Computed values

Compound	Symmetry	Case	Method	ΔE_f [eV]
tetragonal GaAl6As7	I-4m2	neutral As vacancy (site 2 of 4), 28-atom supercell, elemental reference states	PET-OMat-S (machine-learned potential)	3.49
tetragonal ordered CsSrP0.5As0.5	P4mm	neutral P on the As site, 24-atom supercell, elemental reference states	vdW-DF2	0.10